r²SCAN run on HfO2 (space group P21/c, no. 14), shear along [-100] on (011) with the remaining stresses relaxed, baddeleyite cell with a < b < c and β = 100° finished: elastic strain energy per atom at a shear strain of 1.4% = 0.8 meV per atom, elastic strain energy per atom at a shear strain of 3.5% = 4.9 meV per atom, elastic strain energy per atom at a shear strain of 7% = 19.9 meV per atom, elastic strain energy per atom at a shear strain of 10.5% = 44.8 meV per atom, elastic strain energy per atom at a shear strain of 14% = 79.3 meV per atom, elastic strain energy per atom at a shear strain of 15.8% = 99.5 meV per atom